DFT results

Compound & Space group & Theory & Formation energy [eV atom⁻¹] \\
\hline
LiGa2Al2 & I4/mmm, tetragonal & PBEsol & -0.11 \\